{"compound": "WSb3(PO4)6", "space_group": "R3", "method": "r2SCAN+U", "number of 5d electrons per tungsten atom in filled states": 3.0, "mean energy of the filled tungsten 5d states measured from the valence band edge [eV]": -7.45, "number of 5s electrons per antimony atom in filled states": 1.3, "mean energy of the filled antimony 5s states measured from the valence band edge [eV]": -7.81, "number of 5p electrons per antimony atom in filled states": 1.2, "mean energy of the filled antimony 5p states measured from the valence band edge [eV]": -7.66}